Computed values

We ran r²SCAN with semicore states on a Zn atom (bonded to 4 O at 1.91 to 2.02 Å) (the higher in coupling of 2 such) in amorphous InGaZnO4 with a low mass density of 5.24 g cm⁻³ (pristine, quenched model 7) (remark: such values missed their lab check; a learned potential made the glass) and found that its quadrupole coupling C_Q of ⁶⁷Zn is 15.8 MHz.